rev-vdW-DF2 predicts that the reaction cyclo[CH(CH(CH3)2)CH2CH2CH(CH3)CH2CH2]* → cyclo[C(CH(CH3)2)CH2CH2CH(CH3)CH2CH2]* + H* on Ru(10-15) has a breaking C-H bond distance at the TS of 1.49 angstrom, an imaginary frequency of the transition state (magnitude, rigid slab) of 861 1/cm, a q_Bader(ads) at the TS of 0.00 e and a ΔZPE‡ (forward) of -0.18 eV.